We ran r2SCAN+U on SrFe₂O₄ in No. 8 and found that its mass density is 3.81 g/cm³. We ran a learned potential, on a structure that the potential relaxed and DFT didn't on LiNiCuSn in No. 216 and found that its volume of the MLFF-optimized structure without DFT optimization is 13.74 A^3/atom, its ΔEf with both energy and relaxation from an ML potential instead of DFT is -0.248 eV per atom and its energy relative to competing phases from a machine-learning potential, on a geometry optimized with the potential but not with DFT is 40 meV/atom. When YSc5Si4 in Amm2 is calculated with DFT (PBE), the formation energy is -0.74 eV per atom. When Pa₂O₃Cl₄ in No. 12 is calculated with r2SCAN+rVV10, the volume is 23.0 A^3/atom.